Computed values

Crystal	Symmetry	System	Theory	Result	experiment
PtNiSi2	No. 6	-	GGA-PBEsol	density of states within about 0.4 eV of the Fermi level 0.283 states/eV per atom	-
Pd6HfGe4	P-6m2	on the lattice of Ni6HfGe4	GGA-PBEsol	elastic constant C33 487.2 GPa; elastic constant C44 127.8 GPa; Poisson's ratio (Hill average) 0.400; longitudinal speed of sound in a polycrystal 6.423 km/s; transverse speed of sound in a polycrystal 2.621 km/s; elastic Debye temperature 377.3 K	-
NaCl-type LaS	-	-	LDA	bulk modulus 96 GPa	bulk modulus 89 GPa
Hf3PtS2Se6	P2/m	+1% uniaxial strain along [010]	rev-vdW-DF2	energy relative to the unstrained cell 0.870 meV/atom; uniaxial stress, positive in tension 1.237 GPa	-
Ta2ReS4Se2	No. 156	-	r2SCAN+D3(BJ)	density of states within about 0.2 eV of the Fermi level 0.585 states/eV per atom; largest spin moment on one atom 0.510 μB	-
wurtzite-derived BeSiN2	-	uniaxial strain ε = -2.4% along [010]	GGA-PBEsol	longest distance from N to its first shell of neighbours 1.775 Å; mean transverse strain 0.413 %	-
NaZn2AlSe4	P1	-	PET-OMAD-S (machine-learned potential)	formation energy -0.76 eV per atom	-
Zr8V	No. 139	-	MACE-MPA-0 (machine-learned potential)	volume 22.3 Å³ per atom	-